Simulation summary

crystal; system; method; remark; result
rs-GaN with 12.5 cation% Zn and 12.5 cation% Zr; 0 GPa, Ga36Zn6Zr6N48 quasirandom supercell, single configuration; r²SCAN; not checked against measurements; lattice constant a 4.299 Å
gaseous Al(OiPr)2; name: diisopropoxoaluminium; ωB97M-V without VV10//ωB97X-D3(BJ); -; dipole moment 1.18 D
amorphous In-Ga-Zn-O (In:Ga:Zn = 1:2:1); "O atom (bonded to 1 In and 2 Ga; 3.47 Å from the defect) at an O vacancy (charge +2; the missing O was bonded to 1 In, 1 Ga and 1 Zn; nearest metals Zn at 2.1 Å, Ga at 2.7 Å, In at 2.9 Å, Zn at 3.4 Å and Ga at 3.5 Å)"; HSE06 on r²SCAN geometries; "such values missed their lab check; a learned potential made the glass; includes a lasting rearrangement of the glass"; quadrupole coupling C_Q of ¹⁷O 6.30 MHz
amorphous In-Zn oxide (In:Zn = 2:1); "In atom (bonded to 6 O; 3.28 Å from the defect) at interstitial H (charge +1; as a hydroxyl; nearest metals In at 2.4 Å, In at 2.7 Å, In at 2.8 Å, In at 2.9 Å and In at 3.3 Å)"; r²SCAN; "not checked against measurements; a learned potential made the glass; without the cell's charged background, about 0.2 eV higher per unit of positive charge; with the core hole its sign may differ"; "initial-state In 1s binding-energy shift (relative to its element's mean in the defect-free film) 0.11 eV; initial-state In 1s binding-energy shift (relative to the same atom without the defect) 0.10 eV"
AlHMe2 adsorbed on amorphous Al2O3 with 7.2 OH per nm²; coverage 0.90 per nm², intact; r²SCAN+rVV10; "one small patch, and a learned potential made the glass; the surface is metastable, as it has a lower form; a bond of the surface opens"; "shortest bond from adsorbate Al to surface O 1.88 Å; largest change in Al-H bond length on adsorption 0.053 Å; largest change in Al-C bond length on adsorption 0.032 Å"
interstitial H in non-crystalline Ga-Zn oxide of metal ratio Ga:Zn = 2:1; structure 4, 168 atoms per cell, E_F = E_C, μ = ½E(H2); r²SCAN; "a learned potential made the glass; not checked against measurements"; "formation energy at the most stable site (charge +1) -0.78 eV; formation energy at the most stable site (charge -1, counting only the hydride at -1) 0.23 eV"
amorphous In-Ga-Zn-O (In:Ga:Zn = 1:3:6); "Zn atom (bonded to 5 O; 3.50 Å from the defect) at interstitial H (charge +1; as a hydroxyl; nearest metals Ga at 2.4 Å, Zn at 2.4 Å, Ga at 2.6 Å, In at 2.9 Å and Ga at 3.1 Å)"; LAK on r²SCAN geometries; "such values missed their lab check; a learned potential made the glass"; quadrupole coupling C_Q of ⁶⁷Zn -27.2 MHz
HI(ads) on NbSi2(10-12) with Si termination; -; detailed balance with unit sticking on optB88-vdW//rev-vdW-DF2; the same calculation in rev-vdW-DF2 missed its lab check on binding energies; "log10 of the desorption rate constant in s⁻¹ (200 °C) 11.3; log10 of the desorption rate constant in s⁻¹ (300 °C) 11.9; log10 of the desorption rate constant in s⁻¹ (400 °C) 12.2"
dissociative electron ionisation of an isolated Ge(SiCl3)Cl3 molecule giving neutral Ge(SiCl3)Cl2, Cl⁺ and 2 outgoing electrons; -; PBE0-D3(BJ)//ωB97X-D3(BJ); not checked against measurements; thermochemical threshold energy at 0 K 16.75 eV
gas-phase ion-pair formation e⁻ + Co(CO)(NO)(CNMe) → Co(NO)(CNMe)⁻ + CO⁺ + e⁻; CNMe: methyl isocyanide; r²SCAN-D4//ωB97X-D3(BJ); not checked against measurements; thermochemical threshold energy at 0 K 14.66 eV
H-saturated Si(100)-(2×1) dimer surface, one H per dimer atom; reaction Si-H* + CoCp2 → Si-Co(C5H5)* + CpH (ligand exchange on a hydrogen-ended surface), 1.18 nm² slab cell; r²SCAN+rVV10; its electronic state is in doubt; zero-point correction to the reaction energy (from the separated reactants to the separated products) 0.04 eV
dissociation of adsorbed cyclo[C(C(C)(CH3))CHCHC(CO)CHCH] into cyclo[C(C(C)(CH2))CHCHC(CO)CHCH]* and H* on Ru(10-11); -; RPBE//rev-vdW-DF2; not checked against measurements; reaction energy (each species adsorbed separately) -0.06 eV
sinoite (Si2N2O); silicon–oxygen divacancy (V_Si–V_O), charge -3, spin 1/2, about C1 symmetry, nucleus: N with 3 Si at 1.72 to 1.75 Å, 1.75 Å from the atom with the most spin; HSE; -; "principal ¹⁴N hyperfine value (smallest in size) 29.0 MHz; principal ¹⁴N hyperfine value (middle in size) 29.3 MHz; principal ¹⁴N hyperfine value (largest in size) 38.3 MHz; core-polarization part of the isotropic ¹⁴N hyperfine coupling -2.29 MHz"
tetragonal perovskite PbTiO3; Ru in an interstitial position; r²SCAN; "the spin is unsure; a lower state may be missing"; "unpaired electrons (charge +4) 4; unpaired electrons (charge +1) 1; unpaired electrons (charge 0) 0.0; local moment on the Ru atom (charge +4, in its PAW sphere) 2.48 μB; local moment on the Ru atom (charge +1, in its PAW sphere) 0.62 μB"
Pt adatom on Ag(111); -; r²SCAN+rVV10; this method missed its lab check on metal adatoms; adsorption energy from the free atom (negative if bound) -4.042 eV
amorphous In-Ga-Zn-O (In:Ga:Zn = 2:2:1); 28 Ga atoms, defect-free quenched configuration #6; LAK on r²SCAN geometries; "such values missed their lab check; a learned potential made the glass"; "mean size of the quadrupole coupling C_Q of ⁷¹Ga (over all) 16.3 MHz; mean size of the quadrupole coupling C_Q of ⁷¹Ga (over the 19 bonded to 4 O) 16.5 MHz; mean size of the quadrupole coupling C_Q of ⁷¹Ga (over the 9 bonded to 5 O) 15.7 MHz"
palladium–tungsten neutral-atom pair in isolation; most stable electronic state found, E = 0 for the dissociated atoms; scalar-relativistic MP2; not checked against measurements; "interaction energy (0.9 Å apart) 390.1 eV; interaction energy (1 Å apart) 234.0 eV"
an isolated pair of neutral Mg and Mo atoms; lowest electronic state found; scalar-relativistic r²SCAN; -; "energy of the next electron configuration found above the lowest (1.2 Å apart) 0.52 eV; energy of the next electron configuration found above the lowest (1.3 Å apart) 0.90 eV; energy of the next electron configuration found above the lowest (1.4 Å apart) 0.93 eV; energy of the next electron configuration found above the lowest (1.5 Å apart) 0.36 eV; energy of the next electron configuration found above the lowest (1.6 Å apart) 0.22 eV; energy of the next electron configuration found above the lowest (1.8 Å apart) 0.58 eV"
aqueous-phase acidic hydrolysis of the silicon–nitrogen bond by H3O⁺ in silicon nitride modeled as the Si(OH)3-NHSiH3 cluster; plus 3 explicit H2O, etchant conc. 1 M, proceeding associatively; LC-ωPBE-D3(BJ)/SMD//B3LYP-D4; "this method missed its lab check; ωB97M-V's Si-N barriers are far below those from measured etch rates"; "Gibbs energy barrier at 25 °C (largest rise from the reactants or any minimum reached first) 47.5 kJ/mol; log10 of the Eyring rate per bond in s⁻¹ (25 °C, 1 mol/L of etchant) 4.5"
reaction Ni(CH3N(CH3)CH2C(CH3)O)(dmap)* → Ni(dmap)* + CH3N(CH3)CH2C(CH3)O* on Ni(111); dmap: 1-dimethylamino-2-propoxide; RPBE//rev-vdW-DF2; this method puts whole depositions too far uphill; reaction energy (each species adsorbed separately) -0.53 eV
gas-phase reaction Cu(hfac)2(PH3) → Cu(hfac)2 + PH3; hfac: hexafluoroacetylacetonato; a collision-limit estimate on ωB97M(2)//PBE0-D3(BJ); not checked against measurements; log10 of an upper bound on the high-pressure rate constant in s⁻¹ (200 °C) 12.9
SiCl4* on m-ZrO2(001) fluorinated with 7.5 bridging F per nm²; coverage 0.93 per nm², reacted: split into SiCl3 (on O and Zr) and Cl (on Zr), 1 Si-Cl bond opened; r²SCAN+rVV10; "not checked against measurements; other products may be lower"; reactive adsorption energy from the gas (negative if exothermic) -1.58 eV
the gas-phase dissociative ionization e⁻ + SnMeBr3 → SnMeBr2 + Br⁺ + 2 e⁻; -; B2GP-PLYP-D3(BJ)//ωB97X-D3(BJ); not checked against measurements; thermochemical threshold energy at 0 K 14.86 eV
CH3Cl(ads) on TaSi2(10-12) with Si termination; -; rev-vdW-DF2; this method missed its lab check; "adsorption energy (negative if bound) -0.35 eV; formation energy (against CH4(g), HCl(g) and H2(g)) 0.49 eV"